Simulation summary

[PBE0-D3(BJ)] gaseous GeI2: Ge-I internuclear separation (center-ligand) = 2.554 Å, IAO atomic charge at the Ge centre = 0.28 e, q_Bader(Ge), central atom = 0.77 e
[PBE0-D3(BJ)] gaseous GeI3: Ge-I internuclear separation (center-ligand) = 2.536 Å, IAO atomic charge at the Ge centre = 0.27 e, q_Bader(Ge), central atom = 0.84 e